Within rMS-RPBEl, neutral interstitial sulfur in neptunium monosulfide (Fm-3m, cubic) (S-rich environment, 32 atoms per supercell) (remark: doubtful: it includes the strain energy of another functional's geometry) is found to have a formation enthalpy of 1.6 eV.
Within PBEsol, a substitutional oxygen impurity at the nitrogen site (site 2 of 2) in Mo4N3 (Imm2, orthorhombic) (6.67% O substitution) is found to have an average DOS within approximately ±0.4 eV of the Fermi level of 0.448 states/eV per atom.
A neutral Pd vacancy (site 1 of 5) in HfMnPd14 (P4/mmm) (32-atom cell) was studied in PBEsol, where its mean outward NN displacement Δr around the defect equals -0.028 angstrom and its maximum change in position of a host atom equals 0.029 angstrom.
Within HSE06, the (0001) surface of VSn2 (P6422) (9.7 Å film) (remark: doubtful: it includes the strain energy of another functional's geometry) is found to have a surface energy per unit area of 0.4 J/m².
Within r²SCAN+D3(BJ)-ATM+SOC, the (110) facet of Ta3VW4 (P4/mmm, tetragonal) (11.2 Å thick film) is found to have a theoretical E_gap of 0.0 eV.
VCoSi (P63mc, hexagonal) was studied in r2SCAN, where its E_f equals -0.5 eV atom⁻¹.
InSn3Bi (P21/m, monoclinic) was studied in r2SCAN (remark: doubtful: it includes the strain energy of another functional's geometry), where its E_f equals 0.2 eV atom⁻¹.
Within PBEsol, Y8Au4MgInGa2 (P2/m, monoclinic) is found to have a cell volume per atom of 23 Å³/atom.
As substituting for S in Sc2CS (P63/mmc) (1 in 8) was studied in MS-B86bl, where its average DOS within approximately ±0.4 eV of the Fermi level equals 0.143 states/eV per atom.
The (10-11) facet of Y3Se2 (R-3c, rhombohedral) (8.5 Å thick film) was studied in r2SCAN, where its surface energy per unit area equals 0.9 J/m².
A substitutional copper impurity at the silver site in Ru6IrAg (P4/mmm, tetragonal) (1-in-4 replacement) was studied in HSE06, where its average DOS within approximately ±0.4 eV of the Fermi level equals 0.871 states/eV per atom.
Y2HfRh2 (P4/mbm, tetragonal) was studied in r2SCAN, where its E_f equals -0.7 eV atom⁻¹.
Within PBEsol, the (010) surface of PdNi3 (C2/m) (3.9 Å film) is found to have an average DOS within approximately ±0.2 eV of the Fermi level of 1.776 states/eV per atom, a spin polarization around the Fermi energy of -78.82 % and a maximum site-projected spin moment of 0.871 μ_B.
Zn substituting for Ti in CaTi2O4 (Cmcm) (1 in 12) was studied in HSE06, where its average DOS within approximately ±0.4 eV of the Fermi level equals 0.041 states/eV per atom.
Within r2SCAN, a substitutional gallium impurity at the zinc site (4-fold site) in tetragonal dizinc titanate (1-in-8 replacement) is found to have a lattice parameter a of 5.986 angstrom, a c of 8.394 angstrom, an average nearest-neighbor distance at the 4-coordinate dopant site of 1.878 angstrom and a relative change in volume per atom of -0.282 %.
A neutral Al-on-Hf antisite in Hf3Au2CuAl3 (P31m) (27-atom cell, from the pure elements) was studied in r²SCAN-L (remark: doubtful: it includes the strain energy of another functional's geometry), where its formation enthalpy equals 0.9 eV.